Simulation summary

Calculations on the etch step (*O)2Si(OH)2 + HF(g) + NH3(g) → (*O)SiF(OH)2 + *OH + NH3(g) (HF breaking the Si-O back bond, with NH3 as the proton's relay) on amorphous SiO2 (4.1 OH/nm²) (at a site where one Si atom starts bonded to O at 1.60, O at 1.63, O at 1.64, O at 1.64 Å, 1.45 nm² cell) with ωB97M-V//r2SCAN+rVV10 (remark: not checked against measurements; a better way to the gas may need less; one patch of a glass that a learned potential made; one site of one small amorphous model; the surface is metastable, as it has a lower form) yield an energy to desorb the gaseous product of 0.67 eV. With RPBE//r2SCAN+rVV10, we obtain for the etch step (*Si)3SiH + Br(g) → (*Si)3Si• + HBr(g) (Br• taking H) on (111)-oriented silicon in which every top surface atom carries one H atom (1.15 nm² cell) (remark: not checked against measurements; the product is barely a minimum) an E_des of the gaseous product of 0.08 eV.